Simulation summary

| Compound | Space group | Case | Method | Remark | Result |
|---|---|---|---|---|---|
| iridium monosilicide | Pnma, no. 62 | Ta diffusing by the vacancy mechanism, substitutional on the Ir site, paired with an Ir vacancy, b < a < c setting | r2SCAN | - | Bader charge of Ta in the lowest-energy configuration 1.45 e; magnetic moment of Ta in the lowest-energy state 0 μ_B; relaxation volume in the lowest-energy state 0.0 Å^3; shortest Ta–Si interatomic distance in the most stable configuration 2.54 Å; shortest Ta–Ir interatomic distance in the most stable configuration 2.67 Å |
| (0001)-oriented beta-Si$_3$N$_4$ with surface concentrations of 6.0 NH$_2$/nm2 and 6.0 NH/nm2 | - | reaction N-H* + N-Si(NH2)3* → (N)2Si(NH2)2* + NH3 (condensation; following N-H* + SiCl4 → N-SiCl3* + HCl and then N-SiCl3* + NH3 → N-SiCl2(NH2)* + HCl and then N-SiCl2(NH2)* + NH3 → N-SiCl(NH2)2* + HCl and then N-SiCl(NH2)2* + NH3 → N-Si(NH2)3* + HCl; the grafted Si is bonded to one NH of the surface), simulation cell of area 1.50 nm² | r2SCAN+rVV10 | - | TS bond length of the new H-N bond 1.05 Å; TS bond length of the new Si-N bond 3.06 Å; TS bond length of the scissile N-H bond 1.91 Å; TS bond length of the scissile Si-N bond 1.82 Å; lower limit of the transition-state imaginary vibrational frequency 296 1/cm |
| SiH3N(CH3)2 adsorbed on Si-terminated CoSi2(111) precovered with 1.3 iPr-amd per nm² | - | 1.49 nm² cell, iPr-amd: N,N'-diisopropylacetamidinate | rev-vdW-DF2 | this method missed its lab check on clean surfaces; it may split as it lands; the clean surface's cell may differ in width | E$_{ads}$ − E$_{ads}$(clean surface), positive if weaker 0.70 eV |
| ZB gallium monoarsenide | - | Cu-Sn pair (Cu$_{\mathrm{Ga}}$–Sn$_{\mathrm{Ga}}$), most favourable atomic arrangement for each defect charge | DD-r2SCAN | - | (0/1-) charge transition level above the VBM 0.33 eV; pressure dependence of the (0/-1) level above E$_V$, d(E$_T$ − E$_V$)/dP 1 meV/GPa; d[E$_C$ − ε(0/-1)]/dP 113 meV/GPa |
| tungsten silicide | I4/mmm, no. 139 | F in an interstitial position (F$_{\mathrm{i}}$), energetically most favorable site, gaseous F$_2$ as the F reservoir | RPBE on rescaled r2SCAN geometries | not checked against measurements | heat of solution without zero-point correction 3.20 eV; impurity solution energy after r2SCAN zero-point correction 3.24 eV |
| trinickel silicide | Pm-3m, no. 221 | Al solute, element-rich limits at μ$_i$ = μ$_i$(pure element) or where a vacancy formation energy reaches zero, other compounds neglected | PBEsol on r2SCAN geometries | the same calculation in r2SCAN missed its lab check; this route is in doubt | activation energy for Ni-vacancy-mediated diffusion at equilibrium under Ni-rich conditions, referenced to the most stable site 4.13 eV; Si-rich equilibrium activation enthalpy of diffusion via V_Ni, with its most stable site as the zero of energy 1.97 eV |
| Cu interstitial defect near the interface between SiO$_2$ and the underlying Si$_3$N$_4$ | - | 0.5 Å into the amorphous SiO2 from interface 2, bonded to 2 N + 2 O at charge +2, bonded to 1 N + 1 O + 2 Si at charge -1, Fermi level at the VBM of amorphous Si3N4, against fcc Cu | r2SCAN | one site in one model; not converged with the cell's size; not checked against measurements | formation energy of the defect with charge q = -1 5.47 eV |
| gas-phase ligand exchange Ru(CH$_2$CHCH$_2$)$_2$(cod) + Al(CH$_3$)$_3$ → Ru(CH$_2$CHCH$_2$)(CH$_3$)(cod) + Al(CH$_2$CHCH$_2$)(CH$_3$)$_2$ | - | cod: 1,5-cyclooctadiene | PBE0-D3(BJ)//ωB97X-D3(BJ) | not checked against measurements | ΔH$_{rxn}$ at 298 K 119.9 kJ mol⁻¹ |
| magnesium monoxide | Fm-3m, no. 225 | B-Li pair (B$_{\mathrm{Mg}}$–Li$_{\mathrm{Mg}}$), net charge +1, electron spin 1/2, roughly Cs local symmetry | PBEsol on HSE06 geometries | HSE06, which gave the structure, may spread the hole too far | total net spin on boron atoms 0.00 electrons; total net spin on lithium atoms 0.00 electrons; total net spin on magnesium atoms -0.01 electrons; total net spin on oxygen atoms 1.01 electrons |
| zirconium(IV) silicate | I4$_1$/amd, no. 141 | La-H pair (La$_{\mathrm{Zr}}$–H$_{\mathrm{i}}$), charge -1, spin 1/2, about C1 symmetry, nucleus: Zr with 8 O at 2.15 to 2.36 Å, with the most spin | HSE06 | hardly checked against measurements for such a metal; this charge is never the stable one; much of the isotropic part may be the PAW potential's error; the isotropic part is numerically unsure by about 3 MHz; the orbital term is left out, and may be large; the isotropic part lacks core polarization | ⁹¹Zr isotropic hyperfine coupling constant 161 MHz |
| fluorinated silicate glass (SiOF) containing 7 at.% F (Si$_{36}$F$_8$O$_{68}$ cell) | - | one HCl molecule, at one cell's bottleneck, in a ring of 10 Si and 10 O atoms, centred 1.74 Å from the nearest atom of the undisturbed glass, closest contact H to O 1.82 Å | PBE0-D3(BJ) on r2SCAN+rVV10 geometries | not checked against measurements; the glass is a bond-switching model | percolation barrier for permeation through the glass, measured from the free gas 1.06 eV; migration barrier from the lowest-energy site to the highest saddle point on the most favorable path through the glass 1.43 eV |
| gaseous Zn(CF3) | - | name: (trifluoromethyl)zinc | binary-encounter-Bethe (BEB) theory on G0W0 levels//ωB97X-D3(BJ) | not checked against measurements | ⟨σ$_{ion}$ v⟩ for Maxwellian electrons at kT_e = 2 eV 1.9e-16 m³/s; ⟨σ$_{ion}$ v⟩ for Maxwellian electrons at kT_e = 3 eV 1.3e-15 m³/s; ⟨σ$_{ion}$ v⟩ for Maxwellian electrons at kT_e = 5 eV 8.1e-15 m³/s; ⟨σ$_{ion}$ v⟩ for Maxwellian electrons at kT_e = 10 eV 4.5e-14 m³/s |